DFT results

α-cristobalite SiO2(101) surface with 4.9 single silanol groups per nm², band of the rock of CH2 bonded to C and Si (the lower in wavenumber of 2 such; one mode per cell) at the reacting site after the step O-H* + Si(nPr)(OMe)3 → O-Si(nPr)(OMe)2* + MeOH, simulation cell of 1.6 nm² by rev-vdW-DF2 (remark: such values missed their lab check in r2SCAN+rVV10; the product may have lower forms) -> harmonic wavenumber 693 cm-1
clean Si(001)-2×1, band of the antisymmetric Si-H stretch of SiH3 bonded to Ge (2 modes per cell) at the reacting site after the step SiH4(g) → SiH3* + H* (at neighbouring atoms of two dimers in one row (bare Ge and bare Ge)), 2.4 nm² cell by r2SCAN+rVV10 (remark: the product may have lower forms) -> harmonic wavenumber (intensity-weighted mean) 2229 cm-1, anharmonic wavenumber (Morse estimate) 2152 cm-1, harmonic wavenumber with D in place of H 1611 cm-1